First-principles data

According to PBE0, YIn3O6 [Pc] (remark: doubtful: it includes the strain energy of another functional's geometry) has a mixing enthalpy with respect to Pbcn In2O3 and Pbcn Y2O3 of 5.768 meV atom⁻¹.